Calculated properties

Ge2Sb2Se5 [Cm], +1.5% uniaxial strain along [100] | evGW0@r2SCAN | calculated band gap: 0.22 eV
Pb₃O₄ [Pbam] | optB88-vdW | calculated band gap: 1.09 eV [experiment: Pb3O4 (P42/mbc): band gap 2.1 eV (diffuse reflectance spectroscopy)]